Calculated properties

When HfTiBC (Pmc21) (1 + 1 superlattice) is calculated with r2SCAN+rVV10 (remark: doubtful: it includes the strain energy of another functional's geometry), the formation energy is -0.70 eV per atom.
We ran RPBE+D3 on an isolated sheet of tin ditelluride and found that its formation energy is -0.03 eV per atom.